Calculated properties

Compound	Case	Method	Remark	Result
N on Ge's site near the interface of pseudomorphic Si0.5Ge0.5 on Si(001)	3.1 Å into the Si0.5Ge0.5 from interface 1	TASK	one site in one model; one charge is only metastable; the same calculation in HSE06 missed its lab check	energy of the +1/0 transition level relative to the valence-band edge of Si0.5Ge0.5 -0.28 eV
B diffusion along the coincidence interface of Ir(111) with Ti-terminated TiN(111)	matched at 16:13 surface cells, rotated by 13.9°, TiN strained by 0.8% and 0.8%	PBEsol	the same calculation in r2SCAN missed its lab check; an idealized interface	segregation energy relative to the most stable site in bulk Ir (negative = favourable) -0.95 eV
amorphous InGaO_x (In/Ga = 3/1)	O atom (bonded to 3 In and 1 Ga; 3.75 Å from the defect) at interstitial H (charge -1; as a hydroxyl; nearest metals In at 2.3 Å, In at 2.4 Å, In at 2.7 Å, In at 2.9 Å and In at 2.9 Å)	LAK on r2SCAN geometries	such values missed their lab check; a learned potential made the glass; metals trap two of the electrons, and in HSE06 such forms are almost never as stable as charge +1	electric quadrupole coupling constant C_Q of the O-17 nucleus 2.70 MHz
the aqueous oxidation of the Si-H bond of SiH(SiH3)2-H (a cluster model of silicon) by H2O2	2 further explicit waters, etchant at 1 mol/L, multistep oxidation	PBE0-D3(BJ)/SMD//B3LYP-D4	this method missed its lab check	activation free energy at 25 °C (largest rise from the reactants or any earlier minimum) 131.2 kJ mol⁻¹; log10 of the pseudo-first-order Eyring rate constant per bond in s⁻¹ at 25 °C and 1 mol/L etchant -10.2